When octylphosphonic acid adsorbed on methylated amorphous SiO2 (a model of SiOCH), with 2.8 Si-CH3 and 1.4 OH per nm² (2.90 nm² cell) is calculated with transition-state theory on rev-vdW-DF2//r2SCAN+rVV10 (remark: not checked against measurements; one patch of a glass that a learned potential made; the slab may have a lower form), the activation energy for molecular desorption from the Arrhenius equation at 250 °C is 1.29 eV, the log10 of the first-order rate constant for molecular desorption in s⁻¹ at 150 °C is 5.4, the log10 of the first-order rate constant for molecular desorption in s⁻¹ at 250 °C is 8.4, the log10 of the first-order rate constant for molecular desorption in s⁻¹ at 350 °C is 10.4 and the log10 of the first-order rate constant for molecular desorption in s⁻¹ at 450 °C is 11.8.
We ran transition-state theory on optB88-vdW//r2SCAN+rVV10 on bis(ethylbenzene)molybdenum adsorbed on amorphous Al2O3 with 7.2 OH per nm² (2.22 nm² cell) (remark: not checked against measurements; one patch of a glass that a learned potential made; the slab has a lower form) and found that its activation energy for molecular desorption from the Arrhenius equation at 250 °C is 1.20 eV, its log10 of the first-order rate constant for molecular desorption in s⁻¹ at 150 °C is 3.8, its log10 of the first-order rate constant for molecular desorption in s⁻¹ at 250 °C is 6.6, its log10 of the first-order rate constant for molecular desorption in s⁻¹ at 350 °C is 8.4 and its log10 of the first-order rate constant for molecular desorption in s⁻¹ at 450 °C is 9.8.